Relaxed structures from a DFT study of interstitial O at the C core of the Lomer edge dislocation in SiC (F-43m)

They can include metastable forms and reference structures, such as a clean host or a free molecule. Learned potentials proposed many of the starting structures, and made any amorphous part.

The defect in the dipole's cell (C280OSi280, charge -2), relaxed in r2SCAN:
561
Lattice="15.3561 -15.482 -1.5404 15.3562 15.482 1.5401 0 0 12.3218" pbc="T T T"
Si 15.314 -13.819 -0.001
C 16.972 -12.723 0
C 13.921 -12.647 0.001
Si 15.751 -9.395 0.001
Si 18.829 -9.443 0.001
Si 12.738 -9.322 0.001
Si 9.728 -9.213 0.001
C 20.43 -8.359 0.002
C 14.277 -8.265 0.001
C 17.315 -8.304 0.001
C 8.187 -8.196 0.001
C 11.27 -8.209 0.001
Si 6.649 -5.165 0
Si 9.726 -5.165 0
Si 12.734 -5.074 0
Si 15.732 -4.989 0
Si 18.821 -4.952 0.002
Si 21.974 -4.875 -0.003
Si 25.113 -4.875 -0.003
C 8.188 -4.179 0
C 5.18 -4.06 0
C 11.195 -4.061 0
C 14.161 -3.908 0
C 17.21 -3.861 -0.001
C 20.327 -3.803 0.005
C 26.76 -3.803 0.005
C 23.543 -3.705 -0.008
Si 7.038 -1.041 0
Si 9.337 -1.042 0
Si 4.179 -0.677 0
Si 12.196 -0.678 -0.001
Si 1.127 -0.581 -0.002
Si 15.248 -0.581 -0.002
Si 18.353 -0.512 -0.006
Si 28.734 -0.512 -0.006
Si 21.524 -0.373 0.001
Si 25.563 -0.373 0.001
C 15.07 -14.904 1.54
Si 14.075 -11.564 1.54
Si 17.124 -11.631 1.54
C 18.761 -10.562 1.541
C 15.667 -10.488 1.54
C 12.677 -10.375 1.54
Si 8.187 -7.186 1.54
Si 11.272 -7.19 1.54
Si 14.288 -7.197 1.54
Si 17.327 -7.193 1.541
Si 20.437 -7.204 1.541
Si 23.544 -7.206 1.541
C 6.641 -6.177 1.541
C 9.734 -6.177 1.541
C 12.777 -6.119 1.54
C 15.787 -6.083 1.54
C 18.864 -6.08 1.542
C 21.986 -6.042 1.541
Si 8.188 -3.177 1.54
Si 5.251 -3.018 1.54
Si 11.125 -3.019 1.54
Si 14.041 -2.822 1.54
Si 17.098 -2.758 1.538
Si 20.258 -2.671 1.538
Si 26.829 -2.671 1.538
Si 23.544 -2.55 1.523
C 6.772 -2.05 1.54
C 9.604 -2.051 1.54
C 3.932 -1.759 1.54
C 12.443 -1.76 1.54
C 15.461 -1.67 1.54
C 18.555 -1.611 1.539
C 28.532 -1.611 1.539
C 21.764 -1.483 1.545
C 25.323 -1.483 1.545
Si 6.235 1.435 1.54
Si 10.139 1.435 1.54
Si 3.048 1.598 1.54
Si 13.326 1.598 1.54
Si 16.417 1.663 1.539
Si 19.434 1.757 1.536
Si 27.653 1.757 1.536
Si 22.254 2.074 1.535
Si 24.833 2.074 1.535
C 8.187 2.408 1.54
C 4.782 2.655 1.54
C 11.592 2.655 1.54
C 14.758 2.759 1.54
C 17.81 2.835 1.541
C 20.7 3.046 1.541
C 26.387 3.046 1.54
C 23.543 3.315 1.539
Si 6.623 5.946 1.542
Si 9.752 5.946 1.542
Si 12.901 6.039 1.542
Si 15.98 6.087 1.541
Si 18.993 6.16 1.541
Si 22.002 6.27 1.541
C 8.187 7.105 1.543
C 11.301 7.123 1.543
C 14.416 7.178 1.542
C 17.454 7.218 1.542
C 20.461 7.274 1.542
Si 18.997 10.408 1.54
Si 12.91 10.53 1.542
Si 15.999 10.494 1.54
C 14.521 11.621 1.539
C 17.57 11.575 1.54
Si 15.314 -13.819 3.082
C 16.972 -12.723 3.08
C 13.921 -12.647 3.079
Si 15.75 -9.396 3.079
Si 18.83 -9.442 3.08
Si 12.738 -9.322 3.08
Si 9.728 -9.213 3.08
C 20.432 -8.357 3.08
C 14.277 -8.265 3.079
C 17.314 -8.306 3.079
C 8.187 -8.196 3.08
C 11.27 -8.209 3.079
Si 6.649 -5.164 3.081
Si 9.726 -5.165 3.081
Si 12.735 -5.074 3.081
Si 15.734 -4.989 3.08
Si 18.823 -4.95 3.08
Si 21.97 -4.881 3.08
Si 25.118 -4.881 3.08
C 8.188 -4.178 3.081
C 5.179 -4.06 3.081
C 11.196 -4.061 3.081
C 14.163 -3.907 3.08
C 17.214 -3.861 3.08
C 20.337 -3.796 3.08
C 26.75 -3.796 3.08
C 23.544 -3.696 3.08
Si 7.038 -1.04 3.08
Si 9.338 -1.042 3.081
Si 4.177 -0.677 3.081
Si 12.198 -0.678 3.08
Si 1.123 -0.582 3.081
Si 15.251 -0.583 3.08
Si 18.358 -0.516 3.08
Si 28.729 -0.516 3.08
Si 21.553 -0.376 3.08
Si 25.534 -0.376 3.08
C 5.898 0.376 3.08
C 10.475 0.375 3.08
C 2.801 0.515 3.081
C 13.573 0.515 3.08
C 16.661 0.578 3.08
C 19.757 0.676 3.08
C 27.33 0.676 3.08
C 22.724 1.064 3.08
C 24.363 1.063 3.08
Si 8.187 3.578 3.081
Si 4.908 3.761 3.081
Si 11.466 3.761 3.081
Si 14.607 3.851 3.081
Si 17.655 3.918 3.08
Si 20.61 4.093 3.081
Si 26.477 4.093 3.08
Si 23.543 4.276 3.081
C 6.597 4.78 3.081
C 9.778 4.78 3.081
C 12.97 4.919 3.081
C 16.064 4.994 3.08
C 19.054 5.107 3.081
C 22.014 5.265 3.081
C 25.072 5.265 3.081
Si 11.294 8.278 3.081
Si 14.404 8.289 3.081
Si 17.443 8.286 3.081
Si 20.459 8.293 3.081
C 9.745 9.44 3.081
C 12.867 9.402 3.082
C 15.944 9.399 3.081
C 18.954 9.363 3.081
Si 14.633 12.724 3.079
Si 17.69 12.661 3.08
C 16.27 13.812 3.08
C 15.075 -14.901 4.622
Si 14.081 -11.56 4.62
Si 17.127 -11.63 4.62
C 18.763 -10.561 4.619
C 15.671 -10.484 4.618
C 12.68 -10.372 4.618
Si 8.187 -7.188 4.621
Si 11.272 -7.191 4.621
Si 14.288 -7.198 4.62
Si 17.327 -7.194 4.619
Si 20.437 -7.204 4.62
Si 23.544 -7.206 4.62
C 6.641 -6.178 4.621
C 9.734 -6.179 4.621
C 12.776 -6.121 4.62
C 15.786 -6.084 4.62
C 18.864 -6.081 4.618
C 21.986 -6.042 4.62
Si 8.188 -3.177 4.621
Si 5.251 -3.018 4.621
Si 11.125 -3.019 4.621
Si 14.041 -2.822 4.621
Si 17.098 -2.758 4.622
Si 20.258 -2.671 4.622
Si 26.83 -2.671 4.623
Si 23.544 -2.55 4.638
C 6.772 -2.05 4.621
C 9.604 -2.051 4.621
C 3.932 -1.759 4.621
C 12.443 -1.76 4.621
C 15.461 -1.67 4.621
C 18.555 -1.611 4.622
C 28.532 -1.611 4.622
C 21.764 -1.483 4.616
C 25.323 -1.483 4.616
Si 6.235 1.435 4.621
Si 10.139 1.435 4.621
Si 3.048 1.598 4.621
Si 13.326 1.598 4.621
Si 16.417 1.663 4.622
Si 19.434 1.758 4.624
Si 27.653 1.757 4.624
Si 22.254 2.074 4.626
Si 24.833 2.074 4.626
C 8.187 2.407 4.62
C 4.782 2.655 4.621
C 11.592 2.654 4.621
C 14.758 2.758 4.621
C 17.81 2.835 4.619
C 20.7 3.046 4.62
C 26.387 3.046 4.62
C 23.543 3.314 4.622
Si 6.623 5.946 4.62
Si 9.752 5.946 4.62
Si 12.901 6.04 4.62
Si 15.981 6.086 4.62
Si 18.993 6.16 4.62
Si 22.002 6.269 4.62
C 8.187 7.107 4.62
C 11.299 7.125 4.62
C 14.417 7.176 4.62
C 17.454 7.218 4.62
C 20.461 7.274 4.62
Si 18.996 10.409 4.621
Si 12.908 10.532 4.621
Si 15.997 10.493 4.621
C 14.517 11.621 4.621
C 17.568 11.575 4.621
Si 15.32 -13.814 6.164
C 16.98 -12.72 6.16
C 13.936 -12.633 6.153
Si 15.751 -9.396 6.16
Si 18.83 -9.442 6.159
Si 12.739 -9.324 6.161
Si 9.728 -9.215 6.161
C 20.43 -8.359 6.158
C 14.277 -8.265 6.16
C 17.315 -8.305 6.16
C 8.187 -8.198 6.16
C 11.27 -8.21 6.16
Si 6.649 -5.165 6.161
Si 9.726 -5.166 6.161
Si 12.734 -5.075 6.161
Si 15.732 -4.989 6.161
Si 18.821 -4.952 6.158
Si 21.974 -4.875 6.164
Si 25.113 -4.875 6.164
C 8.188 -4.179 6.161
C 5.18 -4.061 6.161
C 11.195 -4.062 6.161
C 14.16 -3.908 6.161
C 17.21 -3.861 6.162
C 20.327 -3.803 6.156
C 26.76 -3.804 6.156
C 23.543 -3.705 6.169
Si 7.038 -1.041 6.161
Si 9.337 -1.042 6.161
Si 4.179 -0.677 6.161
Si 12.196 -0.678 6.161
Si 1.127 -0.581 6.163
Si 15.248 -0.581 6.163
Si 18.352 -0.512 6.167
Si 28.735 -0.512 6.167
Si 21.523 -0.373 6.16
Si 25.564 -0.373 6.16
C 5.9 0.376 6.161
C 10.473 0.376 6.161
C 2.804 0.516 6.162
C 13.57 0.516 6.161
C 16.655 0.581 6.162
C 19.746 0.685 6.16
C 27.342 0.685 6.16
C 22.719 1.056 6.167
C 24.368 1.056 6.166
Si 8.187 3.578 6.16
Si 4.91 3.762 6.16
Si 11.465 3.762 6.16
Si 14.604 3.852 6.161
Si 17.649 3.922 6.16
Si 20.606 4.096 6.161
Si 26.481 4.096 6.161
Si 23.543 4.281 6.161
C 6.597 4.781 6.16
C 9.777 4.781 6.16
C 12.968 4.921 6.16
C 16.06 4.998 6.158
C 19.05 5.11 6.158
C 22.012 5.268 6.158
C 25.075 5.268 6.158
Si 11.294 8.278 6.16
Si 14.404 8.288 6.16
Si 17.443 8.284 6.161
Si 20.459 8.291 6.161
C 9.745 9.44 6.16
C 12.867 9.401 6.159
C 15.945 9.399 6.161
C 18.955 9.362 6.161
Si 14.633 12.724 6.163
Si 17.69 12.66 6.162
C 16.27 13.812 6.162
C 21.702 -1.523 7.627
C 25.386 -1.523 7.627
C 15.097 -14.898 7.701
Si 14.083 -11.561 7.701
Si 17.129 -11.629 7.701
C 18.765 -10.56 7.701
C 15.673 -10.484 7.701
C 12.681 -10.373 7.701
Si 8.187 -7.189 7.701
Si 11.272 -7.192 7.701
Si 14.288 -7.199 7.701
Si 17.327 -7.192 7.701
Si 20.436 -7.206 7.698
Si 23.544 -7.209 7.698
C 6.641 -6.179 7.701
C 9.734 -6.179 7.701
C 12.776 -6.121 7.701
C 15.786 -6.084 7.701
C 18.864 -6.079 7.7
C 21.98 -6.054 7.695
Si 8.188 -3.177 7.701
Si 5.252 -3.019 7.701
Si 11.123 -3.019 7.701
Si 14.036 -2.822 7.701
Si 17.088 -2.753 7.704
Si 20.227 -2.666 7.692
Si 26.861 -2.666 7.692
C 6.773 -2.051 7.701
C 9.603 -2.052 7.701
C 3.936 -1.759 7.702
C 12.439 -1.759 7.701
C 15.451 -1.669 7.702
C 18.537 -1.608 7.703
C 28.55 -1.608 7.703
Si 6.238 1.436 7.701
Si 10.135 1.436 7.701
Si 3.053 1.6 7.702
Si 13.321 1.6 7.702
Si 16.41 1.668 7.704
Si 19.42 1.763 7.721
Si 27.667 1.764 7.721
Si 22.243 2.082 7.704
Si 24.844 2.081 7.704
C 8.187 2.408 7.701
C 4.786 2.656 7.701
C 11.588 2.656 7.701
C 14.75 2.762 7.7
C 17.795 2.849 7.693
C 20.692 3.054 7.696
C 26.395 3.054 7.696
C 23.543 3.32 7.694
Si 6.623 5.946 7.7
Si 9.752 5.946 7.7
Si 12.9 6.04 7.7
Si 15.979 6.086 7.7
Si 18.992 6.159 7.701
Si 22.002 6.267 7.701
C 8.187 7.105 7.699
C 11.3 7.123 7.699
C 14.416 7.177 7.7
C 17.454 7.217 7.701
C 20.461 7.272 7.701
Si 18.997 10.408 7.701
Si 12.91 10.53 7.699
Si 15.999 10.493 7.702
C 14.521 11.621 7.702
C 17.571 11.574 7.701
Si 23.544 -2.51 7.778
Si 15.321 -13.814 9.238
C 16.98 -12.719 9.242
C 13.936 -12.633 9.249
Si 15.751 -9.396 9.242
Si 18.831 -9.441 9.241
Si 12.739 -9.324 9.242
Si 9.728 -9.215 9.242
C 20.431 -8.357 9.241
C 14.277 -8.265 9.242
C 17.315 -8.304 9.242
C 8.187 -8.198 9.242
C 11.27 -8.21 9.242
Si 6.649 -5.166 9.241
Si 9.726 -5.166 9.241
Si 12.734 -5.075 9.241
Si 15.731 -4.989 9.241
Si 18.824 -4.946 9.241
Si 21.975 -4.905 9.241
Si 25.113 -4.905 9.241
C 8.188 -4.179 9.241
C 5.18 -4.061 9.241
C 11.195 -4.062 9.241
C 14.159 -3.908 9.241
C 17.208 -3.861 9.241
C 20.333 -3.795 9.241
C 23.544 -3.809 9.241
C 26.755 -3.795 9.241
O 23.545 -1.305 9.24
Si 7.04 -1.042 9.241
Si 9.336 -1.043 9.241
Si 4.184 -0.676 9.241
Si 12.19 -0.677 9.241
Si 1.136 -0.577 9.241
Si 15.238 -0.578 9.241
Si 18.364 -0.492 9.241
Si 21.892 -0.543 9.241
Si 25.196 -0.543 9.241
Si 28.723 -0.491 9.241
C 5.904 0.377 9.241
C 10.469 0.377 9.241
C 2.814 0.518 9.242
C 13.56 0.518 9.241
C 16.633 0.584 9.241
C 19.682 0.738 9.241
C 27.407 0.74 9.241
C 22.721 1.119 9.241
C 24.367 1.119 9.241
Si 8.187 3.579 9.241
Si 4.911 3.763 9.241
Si 11.463 3.763 9.241
Si 14.601 3.853 9.241
Si 17.648 3.921 9.241
Si 20.606 4.093 9.241
Si 26.481 4.093 9.241
Si 23.544 4.275 9.241
C 6.598 4.782 9.241
C 9.777 4.782 9.241
C 12.966 4.922 9.241
C 16.058 4.998 9.241
C 19.05 5.109 9.241
C 22.013 5.266 9.241
C 25.074 5.266 9.241
Si 11.295 8.276 9.238
Si 14.404 8.29 9.242
Si 17.443 8.284 9.241
Si 20.459 8.29 9.241
C 9.751 9.428 9.235
C 12.867 9.403 9.241
C 15.945 9.398 9.241
C 18.955 9.361 9.241
Si 14.643 12.729 9.244
Si 17.695 12.661 9.242
C 16.279 13.813 9.242
Si 23.544 -2.511 10.705
C 15.075 -14.901 10.78
Si 14.082 -11.56 10.782
Si 17.127 -11.629 10.782
C 18.763 -10.56 10.782
C 15.671 -10.483 10.785
C 12.68 -10.372 10.784
Si 8.187 -7.188 10.782
Si 11.272 -7.192 10.782
Si 14.288 -7.198 10.782
Si 17.327 -7.192 10.782
Si 20.435 -7.206 10.785
Si 23.544 -7.209 10.784
C 6.641 -6.178 10.782
C 9.734 -6.179 10.782
C 12.776 -6.121 10.782
C 15.786 -6.084 10.782
C 18.864 -6.079 10.782
C 21.98 -6.054 10.788
Si 8.188 -3.177 10.782
Si 5.252 -3.018 10.782
Si 11.123 -3.019 10.781
Si 14.036 -2.822 10.781
Si 17.089 -2.753 10.779
Si 20.227 -2.666 10.79
Si 26.86 -2.666 10.79
C 6.773 -2.05 10.782
C 9.603 -2.052 10.782
C 3.936 -1.759 10.782
C 12.439 -1.759 10.781
C 15.452 -1.669 10.781
C 18.537 -1.608 10.779
C 28.55 -1.608 10.779
Si 6.238 1.436 10.782
Si 10.135 1.436 10.782
Si 3.054 1.601 10.781
Si 13.321 1.6 10.781
Si 16.41 1.668 10.778
Si 19.42 1.763 10.762
Si 27.667 1.764 10.762
Si 22.243 2.082 10.778
Si 24.844 2.082 10.778
C 8.187 2.408 10.782
C 4.786 2.656 10.782
C 11.588 2.656 10.782
C 14.75 2.762 10.782
C 17.795 2.849 10.789
C 20.692 3.054 10.787
C 26.395 3.054 10.787
C 23.543 3.32 10.788
Si 6.623 5.947 10.782
Si 9.752 5.947 10.782
Si 12.9 6.04 10.782
Si 15.979 6.086 10.782
Si 18.992 6.159 10.782
Si 22.002 6.267 10.782
C 8.187 7.105 10.782
C 11.3 7.125 10.782
C 14.416 7.178 10.782
C 17.454 7.217 10.782
C 20.461 7.272 10.782
Si 18.997 10.407 10.782
Si 12.907 10.536 10.782
Si 16 10.493 10.782
C 14.523 11.621 10.782
C 17.572 11.574 10.782
C 21.702 -1.523 10.855
C 25.385 -1.523 10.856
C 5.9 0.376 12.322
C 10.473 0.376 12.322
C 2.804 0.516 12.322
C 13.57 0.516 12.321
C 16.655 0.581 12.32
C 19.746 0.685 12.322
C 27.341 0.685 12.322
C 22.719 1.057 12.316
C 24.368 1.057 12.316
Si 8.187 3.579 12.322
Si 4.91 3.763 12.322
Si 11.464 3.762 12.322
Si 14.603 3.853 12.322
Si 17.649 3.922 12.322
Si 20.606 4.096 12.321
Si 26.481 4.096 12.321
Si 23.543 4.281 12.322
C 6.597 4.782 12.323
C 9.777 4.782 12.323
C 12.967 4.922 12.323
C 16.059 4.999 12.325
C 19.05 5.11 12.325
C 22.012 5.268 12.325
C 25.075 5.269 12.325
Si 11.296 8.276 12.325
Si 14.404 8.29 12.322
Si 17.443 8.284 12.322
Si 20.459 8.291 12.322
C 9.751 9.428 12.328
C 12.867 9.403 12.323
C 15.945 9.398 12.322
C 18.955 9.362 12.322
Si 14.642 12.729 12.319
Si 17.695 12.661 12.322
C 16.279 13.813 12.321
